DFT results

Q: What does r²SCAN give for MgCdZn2Te3S (Cm)?
A: The average distance from S to its 4 nearest neighbors is 2.458 angstrom and the average distance from Te to its 4 nearest neighbors is 2.731 angstrom.

Task: estimate the r²SCAN result for ordered Mg0.25Cd0.25Zn0.5Te0.25S0.75 (Cm, no. 8).
Answer: average distance from S to its 4 nearest neighbors 2.450 angstrom and average distance from Te to its 4 nearest neighbors 2.652 angstrom